First-principles data

compound	space group	case	theory	remark	result
BeCsBr₂Cl	Cmc2₁	-	MS2	doubtful: it includes the strain energy of another functional's geometry	E_mix (ref. CsBeCl₃ and CsBeBr₃, both Cmc21) 1.389 meV atom⁻¹
Al₂GaZr	I4/mmm	pressure: 10 GPa	rVV10	-	V/N 16 Å³ per atom
Pd₈CuCo	Cmmm	pressure: 6 GPa	r2SCAN meta-GGA	-	net magnetic moment μ 0.5 μB/atom
Zn₂Cd₃STe₄	Cm	(010) plane strained biaxially by -3.6%	r2SCAN meta-GGA	-	strain energy Es 20.33 meV atom⁻¹; average in-plane stress (tensile positive) -2.985 GPa